Calculated properties

F-43m ZnSe(100) on Pbca ZnSb(100) / r2SCAN+rVV10 with HSE06 band edges / valence band offset ΔE_v (positive if lower in ZnSb) -1.33 eV
Imma magnesium heptaboride (010)/Cmc21 barium zinc fluoride (010) junction / r2SCAN+rVV10 with HSE06 band edges / valence band offset ΔE_v (positive if lower in BaZnF4) 5.43 eV / conduction band offset ΔE_c (positive if lower in BaZnF4) 0.42 eV
Pmn21 Ag3PSe4(010) on Fm-3m SrF2(111) / r2SCAN+rVV10 with HSE06 band edges / valence band offset ΔE_v (positive if lower in SrF2) 4.08 eV / conduction band offset ΔE_c (positive if lower in SrF2) -3.66 eV
Fd-3m germanium (110)/R-3m barium orthovanadate (01-12) junction / r2SCAN+rVV10 with HSE06 band edges / valence band offset ΔE_v (positive if lower in Ba3V2O8) 4.26 eV / conduction band offset ΔE_c (positive if lower in Ba3V2O8) -0.41 eV
R-3m RbTbSe2(10-14) on P2/c InNbO4(110) / r2SCAN+rVV10 with HSE06 band edges (remark: 4f levels left out) / valence band offset ΔE_v (positive if lower in InNbO4) 3.09 eV / conduction band offset ΔE_c (positive if lower in InNbO4) 0.76 eV
R-3m Ba3Nb2O8 (01-12)/P-4m2 InGaAs2 (100) [zincblende (110)] junction / r2SCAN+rVV10 with HSE06 band edges / valence band offset ΔE_v (positive if lower in InGaAs2) -3.47 eV / conduction band offset ΔE_c (positive if lower in InGaAs2) 2.16 eV
F-43m BeTe(110) on P-4m2 AlInAs2(100) [zincblende (110)], fit 2 / r2SCAN+rVV10 with dielectric-dependent hybrid r2SCAN band edges (remark: not checked against measurements) / valence band offset ΔE_v (positive if lower in AlInAs2) -0.32 eV / conduction band offset ΔE_c (positive if lower in AlInAs2) 0.82 eV
Ia-3 Gd2O3(110) on Pm-3m RbCaF3(110) / r2SCAN+rVV10 with HSE06 band edges (remark: 4f levels left out) / valence band offset ΔE_v (positive if lower in RbCaF3) 2.76 eV / conduction band offset ΔE_c (positive if lower in RbCaF3) -0.56 eV